We ran optB88-vdW//rev-vdW-DF2 on the reaction Mo(cyclo[CCHCHCHCHCH])* → Mo* + cyclo[CCHCHCHCHCH]* on Mo(321) precovered with 7.2 C per nm² (simulation cell of 1.11 nm² in the surface plane) (remark: the same calculation in rev-vdW-DF2 missed its lab check on clean surfaces' barriers; the surface itself rearranges; the layer rearranges into a higher form than its reference, and a lower one may exist; the barrier may be far too high, as the path may not begin at the reactant's lowest pose) and found that its activation energy (E_a) relative to the adsorbed reactant state is 1.30 eV and its reverse activation barrier from the separately adsorbed products is 1.47 eV.
When the C2H5* → CH3* + CH2* reaction on silicon-terminated MnP-type RhSi(011) (axes b < a < c) is calculated with rev-vdW-DF2 (remark: this method missed its lab check), the activation energy (E_a) relative to the adsorbed reactant state is 2.22 eV.
When the reaction CH2NCH* → CH2NC* + H* on Ni-terminated δ-Ni2Si(100) (axes b < a < c) is calculated with r²SCAN+rVV10//rev-vdW-DF2 (remark: the same calculation in rev-vdW-DF2 missed its lab check), the activation energy (E_a) relative to the adsorbed reactant state is 0.87 eV.
We ran r²SCAN+rVV10//rev-vdW-DF2 on scission of chemisorbed BBB into adsorbed B2 and adsorbed B on CsCl-type RuSi(110) with Ru/Si termination (remark: the same calculation in rev-vdW-DF2 missed its lab check; the surface itself rearranges; the saddle has no imaginary mode on a rigid slab) and found that its activation energy (E_a) relative to the adsorbed reactant state is 1.44 eV.
When the reaction Al(Me-amd)(CH3)2* → Al(Me-amd)(CH3)* + CH3* on Al/Sc-terminated Al3Sc(111) (Me-amd: N,N'-dimethylacetamidinate) is calculated with RPBE//rev-vdW-DF2 (remark: the reactant is unbound in this method, so this means little), the activation energy (E_a) relative to the adsorbed reactant state is 0.52 eV.
We ran optB88-vdW//rev-vdW-DF2 on splitting of chemisorbed SiFI3 into adsorbed SiFI2 and an iodine adatom on Si-terminated TaSi2(10-12) (remark: the same calculation in rev-vdW-DF2 missed its lab check) and found that its activation energy (E_a) relative to the adsorbed reactant state is 0.17 eV and its apparent activation barrier, referenced to the gas-phase reactant is -0.61 eV.
We ran rev-vdW-DF2 on the reaction CH2C(O)CHCCHC* → CCHCCHCO* + CH2* on Ir(111) (remark: this method missed its lab check) and found that its activation energy (E_a) relative to the adsorbed reactant state is 1.19 eV.
We ran r²SCAN+rVV10//rev-vdW-DF2 on the elementary step *SiHI → *SiH + *I on tetragonal-phase MoSi2(110) with mixed Mo/Si termination (remark: the same calculation in rev-vdW-DF2 missed its lab check; the saddle is mainly another motion than the bond's breaking) and found that its activation energy (E_a) relative to the adsorbed reactant state is 0.12 eV.
We ran optB88-vdW//rev-vdW-DF2 on dissociation of adsorbed W(OH) into WO* and H* on Si-terminated t-WSi2(112) (tetragonal) (remark: the same calculation in rev-vdW-DF2 missed its lab check; the barrier may be too low, as DFT didn't follow the whole path) and found that its activation energy (E_a) relative to the adsorbed reactant state is 1.26 eV.
We ran rev-vdW-DF2 on the reaction CHNH2* → CHNH* + H* on Si-terminated ZrSi2(021) (axes c < a < b) (remark: this method missed its lab check) and found that its activation energy (E_a) relative to the adsorbed reactant state is 0.82 eV.
When the elementary step Co(C2H5)Cl* + * → CoCl* + C2H5* on Co(0001) is calculated with rev-vdW-DF2 (remark: this method missed its lab check), the activation energy (E_a) relative to the adsorbed reactant state is 0.51 eV.
When the reaction Ni(CH2CHCH2)(Cp)* → Ni(Cp)* + CH2CHCH2* on Si-terminated NiSi2(111) is calculated with optB88-vdW//rev-vdW-DF2 (remark: the same calculation in rev-vdW-DF2 missed its lab check; DFT didn't follow the whole path), the activation energy (E_a) relative to the adsorbed reactant state is 0.25 eV and the apparent activation barrier, referenced to the gas-phase reactant is -1.59 eV.
When the dissociation of adsorbed MoCl2 into adsorbed MoCl and Cl on Mo/N-terminated β-Mo2N(001) is calculated with r²SCAN+rVV10//rev-vdW-DF2 (remark: the same calculation in rev-vdW-DF2 missed its lab check), the activation energy (E_a) relative to the adsorbed reactant state is 0.57 eV.
When the reaction SiH2N(C(CH3)(NCH(CH3)2))(CH(CH3)2)* → SiHN(C(CH3)(NCH(CH3)2))(CH(CH3)2)* + H* on Ni/Si-terminated NiSi(010) (axes b < a < c) is calculated with optB88-vdW//rev-vdW-DF2 (remark: the same calculation in rev-vdW-DF2 missed its lab check), the activation energy (E_a) relative to the adsorbed reactant state is 0.42 eV.
When the splitting of surface-bound C6H6 into surface-bound cyclo[CCHCHCHCHCH] and one H adatom on the (111) face of nickel is calculated with RPBE//rev-vdW-DF2, the activation energy (E_a) relative to the adsorbed reactant state is 1.38 eV and the apparent activation barrier, referenced to the gas-phase reactant is 1.37 eV.
We ran optB88-vdW//rev-vdW-DF2 on the surface reaction SiH3OCH(CH3)2(ads) → SiH2OCH(CH3)2(ads) + H(ads) on C49-TiSi2(021) with Si termination (lattice parameters a < c < b) (remark: the same calculation in rev-vdW-DF2 missed its lab check; the barrier may be too low, as DFT didn't follow the whole path) and found that its activation energy (E_a) relative to the adsorbed reactant state is 0.25 eV and its apparent activation barrier, referenced to the gas-phase reactant is -0.42 eV.